Simulation summary

r2SCAN+rVV10 gives the reaction Si-O + CH3OH → Si-OCH3 + H-O of one molecule with one Si-O bond in organosilicate glass (SiCOH) with CH2 as a quarter of its bridges (modelled as Si32C16O48H32) (at one 1.62 Å bond picked as typical, with the attacked Si bonded to 3 O and 1 C, and the leaving O to 2 Si at an angle of 133° to the bond) (remark: this method missed its lab check on reaction energies; the glass is a bond-switching model) a ΔrG at 25 °C and gas partial pressures of 1 bar each of 1.68 eV, a ΔrG at 400 °C and gas partial pressures of 1 bar each of 2.39 eV and a ΔrG at 900 °C and gas partial pressures of 1 bar each of 3.30 eV.
r2SCAN on r2SCAN+rVV10 geometries predicts that the reaction Ta-O + H2S → Ta-SH + H-O of one molecule with one Ta-O bond in vitreous Ta2O5 (breaking one 2.01 Å bond, chosen for its low saddle-point energy, between an attacked Ta with 5 O ligands and a leaving O linking 3 Ta at 100° and 141° to the bond) (remark: the same calculation in r2SCAN+rVV10 missed its lab check on reaction energies; a learned potential made the glass; the search is unsure in glasses with a metal; the attacked bond doesn't fully break; the product is barely a minimum) has a reaction energy ΔE referenced to the isolated molecule and the bare glass, negative if favorable of 1.14 eV.
r2SCAN+rVV10 gives a Zr atom (in C9H17N2Zr; bonded to 2 N and 5 C, and to 3 O of the surface) of the adsorbed product of the step O-H* + ZrCp(NMe2)3 → O-Zr(C5H5)(NMe2)2* + HNMe2 on OH-terminated β-Ga2O3(010) with 5.8 terminal and 5.8 bridging hydroxyls per nm² (coverage 0.73 × 10¹⁴ cm⁻²) (remark: the product may have lower forms) a Δz above the uppermost heavy atom of the adsorbate-free surface of 0.6 angstrom.
optB88-vdW//rev-vdW-DF2 predicts that cleavage of CH3OH* into CH2OH* + H* on a D0₂₃ ZrAl3(110) slab terminated by Al (remark: the same calculation in rev-vdW-DF2 missed its lab check) has an ETS − EIS, with the adsorbed reactant as initial state of 1.65 eV and a transition-state energy referenced to the vapour-phase reactant of 0.85 eV.